- Cu(001) on AlPO4(10−12) (berlinite structure): r2SCAN+rVV10 with HSE06 band edges Schottky barrier to the conduction band 3.06 eV
- MgBeSn2As4 in I-4: r2SCAN+rVV10 single-axis rms displacement u_rms (Mg, 0 K) 0.059 angstrom, single-axis rms displacement u_rms (Be, 0 K) 0.071 angstrom, single-axis rms displacement u_rms (Sn, 0 K) 0.039 angstrom, single-axis rms displacement u_rms (As, 0 K) 0.043 angstrom
- Cs3Rh2O4 in Cmcm: r2SCAN shifted to the HSE06 gap α_dir(589 nm) 28 per μm
- PdCrSe4 in C2/m: r2SCAN + spin-orbit coupling local orbital moment on Cr with [1 0 0.90] as the spin quantisation axis -0.007 μ_B, orbital magnetic moment of chromium with spins along the b axis -0.016 μ_B